Simulation summary

crystal	space group	case	functional	volume [Å³ per atom]
HfZrO<sub>2</sub>Se<sub>2</sub>	No. 25	P = 10 GPa	vdW-DF-cx	18.1